compound  space group  functional  result
YSi$_3$  No. 63  r2SCAN meta-GGA  bulk modulus B$_0$ 91 GPa
Ca2Cu4SnGe3  P-4m2  r2SCAN meta-GGA  N(E$_F$) including spin-orbit coupling 0.35 per eV per atom
Fr$_2$IBr  No. 166  r2SCAN shifted to the HSE06 gap with spin–orbit coupling  static index of refraction (electronic only) 1.70; ε$_{inf}$ 2.88; n(589 nm) 1.73; Δn (long-wavelength limit) 0.004; double refraction for 589 nm light 0.004; constringence 28
Ag6Se2ClF  R3  r2SCAN meta-GGA  m$_n$* parallel to the (001) plane 0.47 m_e; conduction-band effective mass along c 0.31 m_e
SrB2O4  Pbcn  r2SCAN meta-GGA  distance to the convex hull 7 meV atom⁻¹; cohesive energy 6.56 eV atom⁻¹; density 3.34 g/cc
Al$_4$Fe$_5$Mn  No. 25  r2SCAN meta-GGA  average QTAIM atomic volume of Mn 12.6 Å³; average QTAIM atomic volume of Fe 15.4 Å³; average QTAIM atomic volume of Al 9.7 Å³
MnTlRbCl$_4$  No. 11  r2SCAN+U+rVV10  ΔH$_f$ -1.7 eV atom⁻¹
Ti$_2$Cr$_4$Cu$_3$Se$_{12}$  No. 15  r2SCAN meta-GGA  first-neighbor distance r(Cu–Se) 2.36 angstrom; first-neighbor distance r(Cr–Se) 2.53 angstrom; first-neighbor distance r(Ti–Se) 2.55 angstrom
Al$_2$VTa  No. 123  r2SCAN meta-GGA  shear modulus of elasticity 67.6 GPa; Young's modulus E 177 GPa; Poisson coefficient 0.31; density 7.69 g/cc; incompressibility K 152 GPa; A^U 10
double perovskite RuTmBa$_2$O$_6$  -  r2SCAN meta-GGA  maximum atomic-sphere spin moment excluding 4f moments 1.56 Bohr magnetons
Cs4La3YO8  R-3m  r2SCAN meta-GGA  average volume per atom 21 Å³ per atom
HoRb$_3$Sb$_2$Te$_6$  No. 12  r2SCAN+rVV10  m$_e$* along a 0.30 m_e; electron mass parallel to the b-axis 0.32 m_e; conduction-band effective mass normal to the (001) plane 5.4 m_e